When the (011) surface of Zr2Ti19Al39 (space group Pmm2) is calculated with r²SCAN, the surface energy is 1.93 J/m². We ran r²SCAN on the (01-11) surface of BaCa3Mg8N8 (space group P-3m1) and found that its surface energy is 0.94 J/m². When the NiZr3N(131) surface (space group No. 63) (without spin polarization) is calculated with r²SCAN, the surface energy is 2.06 J/m². When the Sn2HgCa6Te9(2-1-12) surface (space group No. 162) is calculated with r²SCAN, the surface energy is 0.29 J/m². When the (001) surface of ZrNbGaGe3 (space group C2) is calculated with r²SCAN, the surface energy is 1.64 J/m². When the stannite-type SnZnAg2S4(110) surface is calculated with r²SCAN, the surface energy is 0.47 J/m². We ran r²SCAN on the Au4Ag(101) surface (space group No. 87) and found that its surface energy is 1.07 J/m². When the Ca2N(01-18) surface (space group No. 166) is calculated with r2SCAN+rVV10, the surface energy is 0.88 J/m².